First-principles data

Crystal & Space group & System & Theory & Result \\
\hline
Sc2FeIn & P4/mmm & - & WC & density of states within about 0.2 eV of the Fermi energy 0.412 states/eV per atom; ⟨v$_F$⟩ 4.329 10⁵ m/s \\
Sc2TiNbGe2 & P-4m2 & +3% biaxial strain in the (001) plane & r²SCAN & density of states within about 0.2 eV of the Fermi energy 0.614 states/eV per atom; ΔE vs. the undeformed cell 21.28 meV atom⁻¹; avg. in-plane stress (+ = tension) 6.191 GPa \\
SnSi$_4$C$_3$Ge$_2$ & Imm2, orthorhombic & - & DFT-LDA & density of states within about 0.2 eV of the Fermi energy 0.177 states/eV per atom \\
niobium lead carbide Nb$_3$PbC & Cmcm, orthorhombic & - & MS1 & density of states within about 0.2 eV of the Fermi energy 0.560 states/eV per atom \\